Cd2HgSSe2 [No. 44], (100) facet, film 8.5 angstroms in thickness | PBE+D3 | electron affinity (EA) 4.50 eV
anti-Ruddlesden-Popper Ca4P2O, (100) facet, film 4.5 angstroms in thickness | hybrid DFT (HSE06) | electron affinity (EA) 1.80 eV
InGaSe2 [R3m], sheet, 1 layer | DFT-LDA (remark: doubtful) | electron affinity (EA) 4.56 eV
W2Te3S, two-dimensional (2D) nanosheet | DFT (r2SCAN) (remark: doubtful) | electron affinity (EA) 3.34 eV
tin monoxide [No. 31], two-dimensional (2D) nanosheet, 4L | PBE+D3(BJ) | electron affinity (EA) 3.37 eV [lab value: SnO (P4/nmm): electron affinity = 3.8 eV (printed film about 4 nm thick, UPS)]
CaBGeP, slab model of the (100) surface, approximately 8 Å thick, indexed in the ordered unit cell, with Zr on the outermost Ge sites | HSEsol | electron affinity (EA) 3.05 eV
Ga4AlAs5 [Imm2], (100) surface, 6.0 Å film | HSE06@PBE | electron affinity (EA) 4.66 eV
Al2In2BP5 [No. 8], (010) facet, film 5.8 angstroms in thickness | DFT-LDA | electron affinity (EA) 5.12 eV